{"compound": "monoclinic WSTe", "space_group": "No. 10", "system": "lattice parameters set to TiSTe values", "method": "r2SCAN+rVV10", "mean distance to the nearest neighbour [Å]": 2.552, "mean distance from the W site to its first shell of neighbours [Å]": 2.451}